When the Mo(Cd) defect in cadmium(II) telluride is calculated with r2SCAN+rVV10 (remark: the spin is unsure; this charge state isn't settled), the local magnetic moment on the Mo atom in charge state +2, within its PAW sphere is 1.77 μB and the local magnetic moment on the Mo atom in charge state +1, within its PAW sphere is 2.49 μB.